RPBE + transition-state theory with a kT/h prefactor predicts that an O vacancy near the interface of HfO2/SiO2 on Si(001) (0.3 Å into the Si from interface 1, the upper (001) face of Si against SiO2, total charge 0, reaction: Si-Si + HF → Si-F + H-Si) (remark: one path at one site in one model; not checked against measurements) has a log10 of the zero-point-corrected forward rate per second (at 125 °C) of 1.2, a log10 of the zero-point-corrected forward rate per second (at 400 °C) of 6.2, a log10 of the zero-point-corrected reverse rate per second (at 125 °C) of -5.8 and a log10 of the zero-point-corrected reverse rate per second (at 400 °C) of 2.1.
r2SCAN+rVV10 + transition-state theory with a kT/h prefactor predicts that an As dangling bond (backed by two Ga and one As) near the interface of Al2O3 on As-terminated GaAs(001) (1.2 Å into the GaAs from interface 1, the upper As-terminated (001) face of GaAs against Al2O3, total charge 0, reaction: As• + H2 → As-H + H) (remark: one path at one site in one model; a route with other bond changes is lower; the released atom ends up bonded, not free; not checked against measurements) has a log10 of the zero-point-corrected forward rate per second (at 125 °C) of 4.7, a log10 of the zero-point-corrected forward rate per second (at 400 °C) of 8.3, a log10 of the zero-point-corrected reverse rate per second (at 125 °C) of 7.7 and a log10 of the zero-point-corrected reverse rate per second (at 400 °C) of 10.1.
HSE06 + transition-state theory with a kT/h prefactor predicts that regular O atom near the a-HfO2/a-InGaZnO4 interface (4.1 Å into the amorphous InGaZnO4 from interface 2, total charge +1, reaction: O-H → H on another O, sought towards the channel's middle) (remark: one path at one site in one model; not checked against measurements) has a log10 of the zero-point-corrected forward rate per second (at 125 °C) of 5.1 and a log10 of the zero-point-corrected forward rate per second (at 400 °C) of 8.5.
RPBE + transition-state theory with a kT/h prefactor gives a Si dangling bond (backed by one Ge, one O and one Si) near the interface of HfO2/SiO2 on Si0.75Ge0.25(001) strained to Si (0.6 Å into the Si0.75Ge0.25 from interface 1, the upper (001) face of Si0.75Ge0.25 against SiO2, total charge 0, reaction: Si-H + NH3 → Si-NH2 + H2) (remark: one path at one site in one model; an end point may not be fully relaxed; not checked against measurements) a log10 of the zero-point-corrected forward rate per second (at 125 °C) of -33.2 and a log10 of the zero-point-corrected forward rate per second (at 400 °C) of -14.1.
HSE06 + transition-state theory with a kT/h prefactor predicts that a •Si≡O_3 centre near the polar-face 4H-SiC/SiO2 interface (4.6 Å into the amorphous SiO2 from interface 1, the Si face, (0001), of 4H-SiC against SiO2, total charge 0, reaction: Si-H + H2O → Si-OH + H2) (remark: one path at one site in one model; not checked against measurements) has a log10 of the zero-point-corrected forward rate per second (at 125 °C) of -8.7, a log10 of the zero-point-corrected forward rate per second (at 400 °C) of 0.4, a log10 of the zero-point-corrected reverse rate per second (at 125 °C) of -20.1 and a log10 of the zero-point-corrected reverse rate per second (at 400 °C) of -6.4.
r2SCAN + transition-state theory with a kT/h prefactor gives a Ge dangling-bond centre with two Ge and one Si neighbours near the interface of SiO2 and relaxed Si0.25Ge0.75(001) (0.5 Å into the Si0.25Ge0.75 from interface 2, total charge +1, reaction: Ge-H + H in a bond of the channel → bare Ge + H2) (remark: one path at one site in one model; the same calculation in HSE06 missed its lab check) a log10 of the zero-point-corrected forward rate per second (at 125 °C) of -2.4, a log10 of the zero-point-corrected forward rate per second (at 400 °C) of 4.1, a log10 of the zero-point-corrected reverse rate per second (at 125 °C) of 6.8 and a log10 of the zero-point-corrected reverse rate per second (at 400 °C) of 9.5.
r2SCAN+rVV10 + transition-state theory with a kT/h prefactor gives a N3≡Ga• dangling bond near the SiO2/Al0.25Ga0.75N polar-face interfaces (0.6 Å into the Al0.25Ga0.75N from interface 1, the metal face, (0001), of Al0.25Ga0.75N against SiO2, total charge 0, reaction: Ga• + H2 → Ga-H + H) (remark: one path at one site in one model; the H2 is bound to the site; the released atom ends up bonded, not free; not checked against measurements) a log10 of the zero-point-corrected forward rate per second (at 125 °C) of -0.5, a log10 of the zero-point-corrected forward rate per second (at 400 °C) of 5.2, a log10 of the zero-point-corrected reverse rate per second (at 125 °C) of 2.2 and a log10 of the zero-point-corrected reverse rate per second (at 400 °C) of 6.8.
HSE06 + transition-state theory with a kT/h prefactor predicts that a Si dangling bond (backed by three Si, a centre of the Pb family) near the interface of Si2N2O on (001)-oriented Si (0.8 Å into the Si from interface 1, total charge -1, reaction: Si-H + H in a bond of the channel → bare Si + H2) (remark: one path at one site in one model; the bonds that change differ from those named; this method missed its lab check) has a log10 of the zero-point-corrected forward rate per second (at 125 °C) of 0.4, a log10 of the zero-point-corrected forward rate per second (at 400 °C) of 5.7, a log10 of the zero-point-corrected reverse rate per second (at 125 °C) of 10.1 and a log10 of the zero-point-corrected reverse rate per second (at 400 °C) of 11.5.
HSE06 + transition-state theory with a kT/h prefactor predicts that an O vacancy near the interface of SiO2 on a Si0.75Ge0.25(001) layer strained to the Si lattice (2.0 Å into the amorphous SiO2 from interface 1, total charge 0, reaction: Si-Si + H2O → Si-OH + H-Si) (remark: one path at one site in one model; not checked against measurements) has a log10 of the zero-point-corrected forward rate per second (at 125 °C) of 1.1, a log10 of the zero-point-corrected forward rate per second (at 400 °C) of 6.2, a log10 of the zero-point-corrected reverse rate per second (at 125 °C) of -14.2 and a log10 of the zero-point-corrected reverse rate per second (at 400 °C) of -2.9.
RPBE + transition-state theory with a kT/h prefactor gives a Si dangling bond (backed by two N and one O) near the interface of Si4O5N2 on Si(001) (4.1 Å into the amorphous Si4O5N2 from interface 1, total charge 0, reaction: Si-H + H′2 → Si-H′ + HH′) (remark: one path at one site in one model; not checked against measurements) a log10 of the zero-point-corrected forward rate per second (at 125 °C) of -11.1, a log10 of the zero-point-corrected forward rate per second (at 400 °C) of -1.0, a log10 of the zero-point-corrected reverse rate per second (at 125 °C) of -26.6 and a log10 of the zero-point-corrected reverse rate per second (at 400 °C) of -10.2.
HISS + transition-state theory with a kT/h prefactor gives an N DB with two Si back bonds and one Ga back bond near the Si3N4/GaN interfaces on the polar faces (1.1 Å into the amorphous Si3N4 from interface 1, the Ga face, (0001), of GaN against Si3N4, total charge 0, reaction: N-H + H′2 → N-H′ + HH′) (remark: one path at one site in one model; not checked against measurements) a log10 of the zero-point-corrected forward rate per second (at 125 °C) of -25.8, a log10 of the zero-point-corrected forward rate per second (at 400 °C) of -9.7, a log10 of the zero-point-corrected reverse rate per second (at 125 °C) of -25.8 and a log10 of the zero-point-corrected reverse rate per second (at 400 °C) of -9.7.
HISS + transition-state theory with a kT/h prefactor predicts that an O dangling bond (backed by three Hf) near the interface of amorphous HfO2 on monolayer WS2 (1.4 Å into the amorphous HfO2 from interface 2, total charge 0, reaction: O-H + H′2 → O-H′ + HH′) (remark: one path at one site in one model; not checked against measurements) has a log10 of the zero-point-corrected forward rate per second (at 125 °C) of -0.7, a log10 of the zero-point-corrected forward rate per second (at 400 °C) of 5.1, a log10 of the zero-point-corrected reverse rate per second (at 125 °C) of -0.7 and a log10 of the zero-point-corrected reverse rate per second (at 400 °C) of 5.1.
HSE06 + transition-state theory with a kT/h prefactor predicts that host Al-O bond close to the interface of an amorphous HfO2 film on amorphous Al2O3 (0.3 Å into the amorphous Al2O3 from interface 2, total charge 0, reaction: among the atoms of Al-O + H2, a step that breaks H-H and forms Hf-H, Hf-H and O-H) (remark: one path at one site in one model; a more direct path may be much lower; not checked against measurements) has a log10 of the zero-point-corrected forward rate per second (at 125 °C) of -3.9, a log10 of the zero-point-corrected forward rate per second (at 400 °C) of 3.2, a log10 of the zero-point-corrected reverse rate per second (at 125 °C) of 7.7 and a log10 of the zero-point-corrected reverse rate per second (at 400 °C) of 10.1.
HSE06 + transition-state theory with a kT/h prefactor predicts that host Ga-O bond close to the interface of an amorphous Al2O3 film on amorphous In3GaZn2O8 (0.4 Å into the amorphous Al2O3 from interface 1, total charge 0, reaction: Ga-O + H2 → Ga-H + H-O) (remark: one path at one site in one model; not checked against measurements) has a log10 of the zero-point-corrected forward rate per second (at 125 °C) of -4.4 and a log10 of the zero-point-corrected forward rate per second (at 400 °C) of 2.9.
HSE06 + transition-state theory with a kT/h prefactor gives Si dangling bond back-bonded to two Si and one O near the Al2O3/Si(001) interface (0.6 Å into the Si from interface 2, the lower (001) face of Si against Al2O3, total charge 0, reaction: Si-H → bare Si + H in a nearby bond) (remark: one path at one site in one model; this method missed its lab check) a log10 of the zero-point-corrected forward rate per second (at 125 °C) of -20.5, a log10 of the zero-point-corrected forward rate per second (at 400 °C) of -6.6, a log10 of the zero-point-corrected reverse rate per second (at 125 °C) of 5.7 and a log10 of the zero-point-corrected reverse rate per second (at 400 °C) of 8.9.
HISS + transition-state theory with a kT/h prefactor predicts that a Ge dangling bond (backed by two Ge and one O) near the interface of Al2O3 on Ge(001) (0.3 Å into the Ge from interface 2, the lower (001) face of Ge against Al2O3, total charge 0, reaction: Ge-H → bare Ge + H in a nearby bond) (remark: one path at one site in one model; not checked against measurements) has a log10 of the zero-point-corrected forward rate per second (at 125 °C) of -14.2, a log10 of the zero-point-corrected forward rate per second (at 400 °C) of -2.9, a log10 of the zero-point-corrected reverse rate per second (at 125 °C) of 7.5 and a log10 of the zero-point-corrected reverse rate per second (at 400 °C) of 10.0.
HISS + transition-state theory with a kT/h prefactor predicts that an O vacancy near the interface of amorphous SiO2 on amorphous InGaZnO4 (2.2 Å into the amorphous InGaZnO4 from interface 2, total charge 0, reaction: the O vacancy + H2 → 2 H on its cations) (remark: one path at one site in one model; not checked against measurements) has a log10 of the zero-point-corrected forward rate per second (at 125 °C) of 2.6 and a log10 of the zero-point-corrected forward rate per second (at 400 °C) of 7.1.
HISS + transition-state theory with a kT/h prefactor gives a Si dangling bond (backed by two Si and one Ge, a model of the Pb1 centre) near the interface of SiO2/Si0.5Ge0.5(001) interface with the Si0.5Ge0.5 strained to Si (1.0 Å into the Si0.5Ge0.5 from interface 1, total charge +1, reaction: Si-H + H in a bond of the channel → bare Si + H2) (remark: one path at one site in one model; the reactants have a lower arrangement; the same calculation in HSE06 missed its lab check) a log10 of the zero-point-corrected forward rate per second (at 125 °C) of 3.8 and a log10 of the zero-point-corrected forward rate per second (at 400 °C) of 7.8.
HISS + transition-state theory with a kT/h prefactor gives a regular Al-O bond near the interface of amorphous Al2O3 on amorphous InGaZnO4 (0.3 Å into the amorphous InGaZnO4 from interface 1, total charge 0, reaction: among the atoms of Al-O + HF, a step that breaks In-O, In-O, In-O, In-O, In-O, O-Al and O-H and forms In-F, In-O, In-O, In-O, In-O, O-Al and O-H) (remark: one path at one site in one model; a more direct path may be much lower; may include a change elsewhere in the stack; not checked against measurements) a log10 of the zero-point-corrected forward rate per second (at 125 °C) of -11.1, a log10 of the zero-point-corrected forward rate per second (at 400 °C) of -1.0, a log10 of the zero-point-corrected reverse rate per second (at 125 °C) of -9.4 and a log10 of the zero-point-corrected reverse rate per second (at 400 °C) of 0.0.
r2SCAN+rVV10 + transition-state theory with a kT/h prefactor gives Ge dangling bond back-bonded to two Ge and one O near the GeO2/Ge(001) interface (0.9 Å into the Ge from interface 1, total charge 0, reaction: Ge-H + HF → Ge-F + H2) (remark: one path at one site in one model; not checked against measurements) a log10 of the zero-point-corrected forward rate per second (at 125 °C) of -5.6, a log10 of the zero-point-corrected forward rate per second (at 400 °C) of 2.2, a log10 of the zero-point-corrected reverse rate per second (at 125 °C) of -8.2 and a log10 of the zero-point-corrected reverse rate per second (at 400 °C) of 0.7.
r2SCAN + transition-state theory with a kT/h prefactor gives a-ZrO2/a-Al2O3 interface with a nearby oxygen vacancy (0.1 Å into the amorphous Al2O3 from interface 1, total charge +2, reaction: H in the O vacancy + H on a nearby anion → the vacancy + H2) (remark: one path at one site in one model; not checked against measurements) a log10 of the zero-point-corrected forward rate per second (at 125 °C) of -1.1, a log10 of the zero-point-corrected forward rate per second (at 400 °C) of 4.9, a log10 of the zero-point-corrected reverse rate per second (at 125 °C) of 9.0 and a log10 of the zero-point-corrected reverse rate per second (at 400 °C) of 10.9.
HSE06 + transition-state theory with a kT/h prefactor gives a-Al2O3/a-InGaZn4O7 interface with a nearby oxygen vacancy (6.4 Å into the amorphous InGaZn4O7 from interface 1, total charge +1, reaction: H in the O vacancy → the vacancy + H on a nearby anion) (remark: one path at one site in one model; not checked against measurements) a log10 of the zero-point-corrected forward rate per second (at 125 °C) of 1.2 and a log10 of the zero-point-corrected forward rate per second (at 400 °C) of 6.2.
HISS + transition-state theory with a kT/h prefactor predicts that an N-Si2 dangling bond near the polar Al0.25Ga0.75N/Si3N4 interfaces (3.3 Å into the amorphous Si3N4 from interface 2, the N face, (000-1), of Al0.25Ga0.75N against Si3N4, total charge +1, reaction: N-H + H on an anion → bare N + H2) (remark: one path at one site in one model; the bonds that change differ from those named; an end point may not be fully relaxed; more than one step, with one saddle converged; a lower spin state wasn't relaxed; not checked against measurements) has a log10 of the zero-point-corrected forward rate per second (at 125 °C) of -39.9 and a log10 of the zero-point-corrected forward rate per second (at 400 °C) of -18.1.
r2SCAN + transition-state theory with a kT/h prefactor gives an N vacancy near the interface of pseudomorphic Al0.25Ga0.75N on GaN(0001) (1.0 Å into the Al0.25Ga0.75N from interface 1, the Ga face, (0001), of GaN against Al0.25Ga0.75N, total charge +2, reaction: H in the N vacancy → the vacancy + H on a nearby anion) (remark: one path at one site in one model; not checked against measurements) a log10 of the zero-point-corrected forward rate per second (at 125 °C) of -16.3 and a log10 of the zero-point-corrected forward rate per second (at 400 °C) of -4.1.
HISS + transition-state theory with a kT/h prefactor gives a threefold-coordinated Si with two O and one Si neighbours and an unpaired dangling bond, near the SiO2/Si(111) interface (1.4 Å into the amorphous SiO2 from interface 1, total charge 0, reaction: Si• + NH3 → Si-NH2 + H) (remark: one path at one site in one model; the released atom ends up bonded, not free; an end point may not be fully relaxed; more than one step, with one saddle converged; not checked against measurements) a log10 of the zero-point-corrected forward rate per second (at 125 °C) of 10.8 and a log10 of the zero-point-corrected forward rate per second (at 400 °C) of 11.9.
HSE06 + transition-state theory with a kT/h prefactor predicts that DB_In (back bonds to 2 As + 1 O) near the HfO2/InAs interface on the In-terminated (001) face of InAs (0.3 Å into the InAs from interface 1, the upper cation-terminated (001) face of InAs against HfO2, total charge +1, reaction: In-H + H on an anion → bare In + H2) (remark: one path at one site in one model; an end point may not be fully relaxed; not checked against measurements) has a log10 of the zero-point-corrected forward rate per second (at 125 °C) of 3.7 and a log10 of the zero-point-corrected forward rate per second (at 400 °C) of 7.7.
r2SCAN + transition-state theory with a kT/h prefactor predicts that a regular Ga-O bond near the interface of amorphous SiO2 on β-Ga2O3(010) (1.5 Å into the β-Ga2O3 from interface 1, total charge 0, reaction: Ga-O + H2 → Ga-H + H-O) (remark: one path at one site in one model; not checked against measurements) has a log10 of the zero-point-corrected forward rate per second (at 125 °C) of -3.5, a log10 of the zero-point-corrected forward rate per second (at 400 °C) of 3.4, a log10 of the zero-point-corrected reverse rate per second (at 125 °C) of 4.0 and a log10 of the zero-point-corrected reverse rate per second (at 400 °C) of 7.9.
r2SCAN + transition-state theory with a kT/h prefactor predicts that a regular Si-O bond near the interface of amorphous HfO2 on amorphous SiO2 (1.3 Å into the amorphous SiO2 from interface 1, total charge 0, reaction: Si-O + H2O → Si-OH + H-O) (remark: one path at one site in one model; not checked against measurements) has a log10 of the zero-point-corrected forward rate per second (at 125 °C) of -31.5, a log10 of the zero-point-corrected forward rate per second (at 400 °C) of -13.2, a log10 of the zero-point-corrected reverse rate per second (at 125 °C) of 0.9 and a log10 of the zero-point-corrected reverse rate per second (at 400 °C) of 6.0.
HISS + transition-state theory with a kT/h prefactor predicts that a N3≡Ga• dangling bond near the SiO2/GaN polar-face interfaces (0.7 Å into the GaN from interface 1, the Ga face, (0001), of GaN against SiO2, total charge +1, reaction: Ga-H + H on an anion → bare Ga + H2) (remark: one path at one site in one model; an end point may not be fully relaxed; not checked against measurements) has a log10 of the zero-point-corrected forward rate per second (at 125 °C) of 5.8 and a log10 of the zero-point-corrected forward rate per second (at 400 °C) of 8.9.
r2SCAN+rVV10 + transition-state theory with a kT/h prefactor gives an N dangling bond with three Ga back bonds close to the interface of Al2SiO5 on (0001) GaN (1.0 Å into the GaN from interface 2, the N face, (000-1), of GaN against Al2SiO5, total charge 0, reaction: N• + H2 → N-H + H) (remark: one path at one site in one model; not checked against measurements) a log10 of the zero-point-corrected forward rate per second (at 125 °C) of 10.9, a log10 of the zero-point-corrected forward rate per second (at 400 °C) of 12.0, a log10 of the zero-point-corrected reverse rate per second (at 125 °C) of 6.2 and a log10 of the zero-point-corrected reverse rate per second (at 400 °C) of 9.2.
HISS + transition-state theory with a kT/h prefactor gives a-ZrO2/a-SiO2 interface with a nearby oxygen vacancy (1.5 Å into the amorphous SiO2 from interface 1, total charge +1, reaction: H in the O vacancy → the vacancy + H on a nearby anion) (remark: one path at one site in one model; may include a change elsewhere in the stack; not checked against measurements) a log10 of the zero-point-corrected forward rate per second (at 125 °C) of -20.9, a log10 of the zero-point-corrected forward rate per second (at 400 °C) of -6.9, a log10 of the zero-point-corrected reverse rate per second (at 125 °C) of 8.3 and a log10 of the zero-point-corrected reverse rate per second (at 400 °C) of 10.4.
r2SCAN + transition-state theory with a kT/h prefactor gives a Si dangling bond (backed by two N and one O) near the interface of SiO2 on Si3N4 (0.7 Å into the amorphous Si3N4 from interface 2, total charge 0, reaction: Si-H → bare Si + H on a nearby anion) (remark: one path at one site in one model; more than one step, with one saddle converged; not checked against measurements) a log10 of the zero-point-corrected forward rate per second (at 125 °C) of -15.6, a log10 of the zero-point-corrected forward rate per second (at 400 °C) of -3.7, a log10 of the zero-point-corrected reverse rate per second (at 125 °C) of -6.6 and a log10 of the zero-point-corrected reverse rate per second (at 400 °C) of 1.6.